First-principles data

In$_2$Ga$_{17}$ [R$\bar{3}$m]
functional: r²SCAN
interband part of Im ε(ω) at a photon energy of 0.5 eV: 329
interband part of Im ε(ω) at a photon energy of 0.75 eV: 163
interband part of Im ε(ω) at a photon energy of 1 eV: 107
interband part of Im ε(ω) at a photon energy of 1.25 eV: 77
interband part of Im ε(ω) at a photon energy of 1.5 eV: 50
interband part of Im ε(ω) at a photon energy of 2 eV: 22

Sr$_3$Pt$_2$O$_6$ [C2/c]
functional: r²SCAN
m*$_{DOS}$ (electrons): 10 m0
effective density of states in the conduction band at 300 K: 8.1e+20 cm⁻³
energy difference between the first and second conduction bands: 0.00 eV
effective mass (holes): 3.4 m0
m$_{dh}$*: 3.7 m0
effective density of states in the valence band at 300 K: 1.8e+20 cm⁻³

Sr$_3$Fe$_2$(SeO$_3$)$_6$ [R$\bar{3}$c]
functional: r²SCAN+U
hole effective mass in the ab plane: 19 m0
m*$_h$,∥c: 18 m0

MnRhZn$_6$ [Fm$\bar{3}$m]
functional: r²SCAN
volume per atom: 13.6 Å³ per atom

Ba$_4$InIr$_3$O$_{12}$ [C2/m]
functional: HSE06
calculated smallest direct gap: 0.92 eV

Ca2BiTaO6 [P21/m]
functional: r²SCAN
electron occupation of the 6s subshell per bismuth atom: 1.7
band center ε_6s − E$_{VBM}$ of occupied Bi states: -8.75 eV
electron occupation of the 6p subshell per bismuth atom: 1.3
band center ε_6p − E$_{VBM}$ of occupied Bi states: -5.20 eV
electron occupation of the 5d subshell per tantalum atom: 2.4
band center ε_5d − E$_{VBM}$ of occupied Ta states: -5.26 eV

V$_2$AlSb$_3$ [P$\bar{4}$m2]
functional: r²SCAN
solar absorptance of an opaque sample: 48 %
visible transmittance T$_{vis}$ at a film thickness of 10 nm: 18 %
hyperbolic bandwidth: 0.00 eV
average interband ε₂ between 800 and 2500 nm: 22

C$_{18}$H$_{20}$N$_2$NiO$_4$ [P$\bar{1}$]
functional: r²SCAN+SOC
magnitude of the valence-band spin splitting: 0.00 meV
linear spin-splitting coefficient for holes: 0.00 eV Å
conduction band spin-splitting energy: 0.00 meV
spin-splitting parameter α of the conduction band: 0.00 eV Å